Computed values

RhSi (P2_13), Si excess of 0.2 at.% by r²SCAN + dilute-defect thermodynamics (remark: this method missed its lab check on diffusion in compounds) -> Ea,eff(V_Rh, 300 °C), formation plus migration 2.81 eV, Ea,eff(V_Si, 300 °C), formation plus migration 2.96 eV, effective activation energy for diffusion via the Rh antisite-vacancy pair at 300 °C (formation + migration) 7.34 eV, apparent activation energy for interstitial-mediated diffusion at 300 °C, Rh interstitial, formation plus migration 6.42 eV, apparent activation energy for interstitial-mediated diffusion at 300 °C, Si interstitial, formation plus migration 4.49 eV